{"compound": "hydroxylated (-111) surface of monoclinic HfO2 with 2.3 terminal and 2.3 bridging OH groups per nm²", "system": "surface O atom (bonded to Hf, and to Zr of the adsorbate; 0.3 Å above the adsorbate-free surface's top heavy atom) beside the adsorbed product of the step O-H* + O-Zr(NMe2)3* → (O)2Zr(NMe2)2* + HNMe2 (earlier: Zr(NMe2)4 binds at O-H and loses NMe2 as HNMe2), adsorption density 0.76 nm⁻²", "method": "r2SCAN on r2SCAN+rVV10 geometries", "remark": "the product may have lower forms", "ground-state Bader charge of O [e]": -1.22, "atoms-in-molecules (AIM) charge on O with the core vacancy present and its charge counted [e]": -0.74}
{"compound": "m-zirconia", "system": "Ge–Si defect pair (Ge_Zr–Si_Zr), in the q = 0 charge state", "method": "DFT-r2SCAN", "Bader atomic charge at a single O site (distance to defect centre: 4.3 Å) [e]": -1.32, "Bader atomic charge at a single O site (distance to defect centre: 4.5 Å) [e]": -1.30}
{"compound": "α-alumina", "space_group": "No. 167", "system": "La–Mg defect pair (La_Al–Mg_Al), in the q = -1 charge state", "method": "DFT-r2SCAN", "Bader atomic charge at a single O site (distance to defect centre: 1.3 Å) [e]": -1.54, "Bader atomic charge at a single O site (distance to defect centre: 1.8 Å) [e]": -1.65, "Bader atomic charge at a single O site (distance to defect centre: 2.1 Å) [e]": -1.66, "Bader atomic charge at a single Al site (distance to defect centre: 2.4 Å) [e]": 2.51, "Bader atomic charge at a single O site (distance to defect centre: 2.6 Å) [e]": -1.67, "q_Bader(O) for one atom 2.7 Å from the defect center (lower of 2 distinct values at this distance) [e]": -1.66}
{"compound": "α-cristobalite SiO2(101) with 4.9 single silanols per nm²", "system": "O atom (in a molecule with no bond to the surface; bonded to B and C; accepting an H bond from O; one of 3 alike) of intact adsorbed B(OEt)3, coverage 0.61 per nm²", "method": "r2SCAN on r2SCAN+rVV10 geometries", "ground-state Bader charge of O [e]": -1.37, "atoms-in-molecules (AIM) charge on O with the core vacancy present and its charge counted [e]": -0.78, "core-hole-induced increase in the adsorbate's Bader electron count (overestimates CT)": 0.08, "spread of initial-state O 1s binding-energy shifts over like sites (maximum minus minimum) [eV]": 0.24}